DFT results

optB88-vdW run on TaWMoSi6 (I4mm), neutral Ta-on-W antisite, 36-atom cell, from the pure elements (remark: doubtful: it includes the strain energy of another functional's geometry) finished: formation energy = -0.10 eV
DFT (r2SCAN) run on TiLu₂SiO₇ (Cm), nitrogen replacing oxygen (site 3 of 5), substitution level 1/21 finished: substitution energy = 5.20 eV